{"formula": "TiCuAuIn", "sg": "I4̄m2, tetragonal", "xc": "HSE06 hybrid DFT", "mean atomic volume [Å3/atom]": 16.9}
{"formula": "GaHf₂NTe₂", "sg": "P3̄m1, trigonal", "xc": "r2SCAN meta-GGA", "mean atomic volume [Å3/atom]": 21.6}